Calculated properties

## LuGaCO in R-3m, #166
DFT (PBEsol) results
mean electron mass: 0.51 electron masses

## CsKPdI2Cl2 in P2/m, #10
hybrid DFT (HSE06) results
remark: doubtful: the cell and its end members may not have kept one structure
energy of mixing from CsKPdCl4 and CsKPdI4 in the Pmmm structure: 5.485 meV/atom